DFT results

According to DFT-PBEsol, tetragonal TaCoPt2Al4 intermetallic (space group #123) has a magnetization M of 0.08 μB per atom.
According to HSE12, Pu$_{2}$SOF$_{2}$ (space group I222, No. 23) has a magnetization M of 1.67 μB per atom.
According to DFT (r2SCAN), LuMoFe (space group Imma, No. 74) has a magnetization M of 0.40 μB per atom.
According to DFT (r2SCAN), Ti$_{2}$FeCoSb$_{2}$ (space group R3m, No. 160) (remark: doubtful) has a magnetization M of 0.17 μB per atom.